First-principles data

Q: What does PET-OMat-S (machine-learned potential) give for NaLaAg₁₀ (P6/mmm, hexagonal)?
A: The formation enthalpy is -0.1 eV per atom.